DFT results

Compound  System  Method  Remark  Reactive sticking coefficient at 300 °C (log10)
the reaction MoO2I2* → MoO2I* + I* on Mo(321) precovered with 5.4 Al per nm²  1.11 nm² cell  harmonic transition-state theory on r2SCAN+rVV10//rev-vdW-DF2  the same calculation in rev-vdW-DF2 missed its lab check on clean surfaces' barriers; may be too fast, as any rise to the separated fragments isn't counted  0.0